1. chlorine atom bound to the bare aluminum(111) surface, 0.91 adsorbates per nm²: r2SCAN+rVV10 Δφ upon adsorption 0.46 eV, absolute net spin population of the adsorbate from Hirshfeld analysis 0.00 μ_B